According to HSE, a pair made of Be on the Ga site and Be on the Ga site in GaN (gallium(III) nitride) (charge -1, spin 1/2, about Cs symmetry, nucleus: Ga with 4 N at 1.93 to 1.98 Å, 2.88 Å from the atom with the most spin) (remark: the isotropic part lacks core polarization) has a Fermi contact term for ⁶⁹Ga of -7.78 MHz and an anisotropic part (A∥ − a_iso)/2 of the ⁶⁹Ga hyperfine interaction of 0.27 MHz.
According to PBEsol on HSE06 geometries, a pair made of Cl on the O site and Be on the Ga site in monoclinic gallia (charge +1, spin 1/2, on the Ga site with 4 O at a mean 1.84 Å and the O site with 3 Ga at a mean 1.91 Å, about C1 symmetry, nucleus: Ga with 4 O at 1.82 to 1.88 Å, 3.27 Å from the atom with the most spin) (remark: the isotropic part lacks core polarization) has a Fermi contact term for ⁶⁹Ga of -33.1 MHz and an anisotropic part (A∥ − a_iso)/2 of the ⁶⁹Ga hyperfine interaction of 0.78 MHz.